orthorhombic YLa2C3O9F3 (space group Amm2, orthorhombic) | DFT-r2SCAN | mean distance from Y to its 11 nearest neighbours: 2.551 Å